[r2SCAN meta-GGA] monoclinic Ga2O3, silicon–carbon defect pair (Si_Ga–C_O), charge 0, at a 3-fold site of O and a 4-fold site of Ga, C1 symmetry, atom: the defect's C, with 1 Si and 2 Ga as neighbours: on-site force constant (stiffest axis, with all other atoms held) = 35.6 eV/Å², on-site force constant (middle axis, with all other atoms held) = 28.0 eV/Å², on-site force constant (softest axis, with all other atoms held) = 6.87 eV/Å²
[r2SCAN meta-GGA] bixbyite In2O3, silicon–gallium defect pair (Si_In–Ga_In), charge +1, C1 symmetry, atom: the defect's Si, with 4 O as neighbours: on-site force constant (stiffest axis, with all other atoms held) = 34.7 eV/Å², on-site force constant (middle axis, with all other atoms held) = 32.4 eV/Å², on-site force constant (softest axis, with all other atoms held) = 28.1 eV/Å²